DFT results

Q: What does HSE06 give for Pb4Cd2Se3Te3 [Cm]?
A: The cell volume per atom is 30 Å3/atom.

Q: What does PBEsol give for ordered Sn₀.₂₅Ge₀.₇₅S₀.₅Se₀.₅ [R3m] (biaxially strained by -0.5% in the (0001) plane)?
A: The cell volume per atom is 22 Å3/atom.

Task: estimate the r2SCAN+rVV10 result for Cd₃HgZn₂Te₆ [P3m1].
Answer: cell volume per atom 32 Å3/atom

Task: estimate the LDA result for V2Ni [P-3m1].
Answer: cell volume per atom 12 Å3/atom

Task: estimate the PBEsol result for Ta₂ZrWC₂ [P3m1].
Answer: cell volume per atom 14 Å3/atom

Q: What does PET-OMAD-S (machine-learned potential) give for MgTiGa2 [P4/mmm] (-0.8% uniaxial strain along [001])?
A: The cell volume per atom is 16 Å3/atom.

Task: estimate the PBEsol result for In₅NAs₃Sb [R3m] (under 1 GPa).
Answer: cell volume per atom 26 Å3/atom

Task: estimate the r2SCAN result for Hf₂ZrWN₄ [P3m1].
Answer: cell volume per atom 11 Å3/atom

Task: estimate the r2SCAN result for In3AlAs2Sb2 [P3m1].
Answer: cell volume per atom 30 Å3/atom

Q: What does LDA give for Sc3Pt2In [P4/mmm]?
A: The cell volume per atom is 18 Å3/atom.

Task: estimate the HSE06 result for Ba₄Mg₂BiAsSb₂ [Pm].
Answer: cell volume per atom 37 Å3/atom

Q: What does rev-vdW-DF2 give for Te₂Se [R3m] (biaxially strained by -3% in the (0001) plane)?
A: The cell volume per atom is 30 Å3/atom.